Simulation summary

Within HSE, the Ta(Hf)–Mg(Hf) complex in orthorhombic hafnium oxide (HfO2) (space group Pca2_1, #29) (ground-state structure at each charge state q) (remark: its two charges lie on unlike sites or axes; not checked against measurements) is found to have a (-/2-) charge transition level above the VBM of 5.01 eV, a pressure derivative of the (-1/-2) level position above the valence-band maximum of 19 meV/GPa and a pressure derivative of the (-1/-2) level depth below the conduction-band minimum of -11 meV/GPa.